Computed values

We ran r²SCAN+rVV10 on initially bare amorphous InGaZnO4, after adsorbing 1.7 HCl per nm² (1.16 nm² cell) (remark: a rebuilt layer, which a real surface needn't reach; from a provisional projection; one patch of a glass that a learned potential made) and found that its mean ICOHP of the intact Ga–O back bonds before modification, for surface Ga bonded to 1 Cl of the added atoms is -5.54 eV and its mean ICOHP per intact Ga–O back bond in the modified surface, surface Ga carrying 1 added Cl is -5.92 eV. When the reaction O-[C3H9Si]* + Ta(NMe2)5 → O-Ta(NMe2)4* + [C3H9Si]NMe2 (Ta(NMe2)5 = pentakis(dimethylamido)tantalum) at a full inhibitor layer of (dimethylamino)trimethylsilane (bound by SiMe3(NMe2) + H* → SiC3H9* + C2H7N; 0.7 per nm²) on methylated amorphous SiO2 (a model of SiOCH), with 2.8 Si-CH3 and 1.4 OH per nm² (1.45 nm² cell) is calculated with HSE06-D3(BJ)//r²SCAN+rVV10 (remark: not checked against measurements; a higher saddle may lie on the way; from a constrained structure, not a true saddle; one patch of a glass that a learned potential made; the slab may have a lower form), the transition-state energy relative to the separated reactants is 1.94 eV and the energy barrier with respect to the adsorbed state is 2.84 eV.